{"compound": "amorphous SiO2 with 4.1 OH per nm²", "system": "reaction BuNH2 → C4H10N* + H* (by N-H scission, opening one of the surface's Si-O bonds; BuNH2 = butylamine), 1.45 nm² cell", "method": "r2SCAN+rVV10", "remark": "one patch of a glass that a learned potential made; the slab has a lower form", "transition-state Bader charge of the reacting Si atom [e]": 3.32, "transition-state Bader charge of the reacting O atom [e]": -1.54, "transition-state Bader charge of the reacting N atom [e]": -1.50, "transition-state Bader charge of the reacting H atom [e]": 0.54}
{"compound": "amorphous Si3N4 with 4.3 NH2 and 4.3 NH per 100 Å² of surface", "system": "reaction NMe3 → C3H9N* (in which the surface's N-Si bond parts; NMe3 = trimethylamine), in-plane cell area 1.16 nm²", "method": "r2SCAN+rVV10", "remark": "one patch of a glass that a learned potential made; the slab has a lower form", "transition-state Bader charge of the reacting Si atom [e]": 3.12}